Simulation summary

Ag2TlInI4 (P2/m) (on the lattice of Na2TlInI4) was studied in r2SCAN50, where its calculated smallest direct gap equals 4.796 eV.